At the r2SCAN level, Pd$_2$AgBi (Fm-3m) shows an absorption of a small sphere in water (400 to 700 nm) of 14 μm²/μm³ and an absorption of a small sphere in water (700 to 1350 nm) of 8.7 μm²/μm³.